Computed values

Compound & Symmetry & Case & Functional & Remark & Result \\
\hline
rutile GeO$_{2}$ & P4$_{2}$/mnm, #136 & nearest-neighbor Sb$_\text{Ge}$–Ga$_\text{Ge}$ pair, charge 0 & r²SCAN & - & ⟨q$_{Bader}$⟩ over 2 O atoms at 1.3 Å from the defect centre -1.29 e; ⟨q$_{Bader}$⟩ over 2 O atoms at 2.4 Å from the defect centre -1.29 e; ⟨q$_{Bader}$⟩ over 2 O atoms at 2.5 Å from the defect centre -1.30 e; ⟨q$_{Bader}$⟩ over 4 O atoms at 3.2 Å from the defect centre -1.29 e; ⟨q$_{Bader}$⟩ over 2 O atoms at 3.7 Å from the defect centre -1.30 e; Q_Ge (Bader, single atom at r = 4.3 Å from the defect centre) 2.59 e \\
amorphous mixed oxide of indium, gallium and zinc in the atomic proportions 1:2:1 & - & O atom (neighbours Ga at 1.85 Å (which has 4 O), Ga at 1.95 Å (4 O), Ga at 1.97 Å (4 O); 2.09 Å from the defect) at an O vacancy (charge +2; the missing O was bonded to 2 Ga and 1 Zn; nearest metals Ga at 1.9 Å, Zn at 2.3 Å, Ga at 2.6 Å, Zn at 3.2 Å and Zn at 3.2 Å), 1 eV broadening, energy scale calibrated to ZnO's measured peak & r2SCAN with half a core hole & such values missed their lab check; a learned potential made the glass & X-ray absorption onset E$_{onset}$ at the O K edge (0.25 Mb criterion) 532.14 eV; centroid energy of the O K-edge absorption spectrum between 528 and 548 eV 539.02 eV; energy position of peak 1 of 4 in the O K-edge X-ray absorption near-edge structure 534.8 eV; energy of the 2nd of 4 peaks in the O K-edge XANES 537.2 eV; E$_{peak}$ (O K-edge absorption, peak 3 of 4) 539.1 eV; O K-edge XAS peak position (4th of 4 peaks) 544.6 eV \\